{"formula": "W8Zn", "sg": "I4/mmm, #139", "xc": "PET-OMat-S (machine-learned potential)", "formation energy [eV/atom]": 0.14}
{"formula": "FePtSi", "sg": "P63/mmc, #194", "xc": "mBEEF", "remark": "doubtful: it includes the strain energy of another functional's geometry", "formation energy [eV/atom]": -0.43}
{"formula": "MgCdZn4P4", "sg": "C2/m, #12", "xc": "HSE", "remark": "doubtful: it includes the strain energy of another functional's geometry", "formation energy [eV/atom]": -0.30}
{"formula": "AuAg4", "sg": "I4/mmm, #139", "xc": "vdW-DF-C09", "remark": "doubtful: it includes the strain energy of another functional's geometry", "formation energy [eV/atom]": -0.02}
{"formula": "Rb2MgH4", "sg": "I4/mmm", "xc": "AM05", "formation energy [eV/atom]": -0.30}
{"formula": "Pb2H2Cl4", "sg": "P21/c, #14", "xc": "rVV10", "formation energy [eV/atom]": -0.66}
{"formula": "HfCuSn", "sg": "P63/mmc", "xc": "r²SCAN", "formation energy [eV/atom]": -0.28}
{"formula": "LaNbB4", "sg": "P6/mmm", "xc": "RPA@r2SCAN", "remark": "doubtful: it includes the strain energy of another functional's geometry", "formation energy [eV/atom]": -0.58}
{"formula": "CeLi2In", "sg": "Fm-3m, #225", "xc": "AM05", "formation energy [eV/atom]": -0.14}
{"formula": "Zn2CoSn", "sg": "P63/mmc, #194", "xc": "SevenNet-l3i5 (machine-learned potential)", "formation energy [eV/atom]": 0.00}
{"formula": "Ga2Al4N3P3", "sg": "Cm, #8", "xc": "GGA-PBEsol", "formation energy [eV/atom]": -0.66}
{"formula": "La4SbP2Se", "sg": "P2/m, #10", "xc": "DFT-LDA", "remark": "doubtful: it includes the strain energy of another functional's geometry", "formation energy [eV/atom]": -1.63}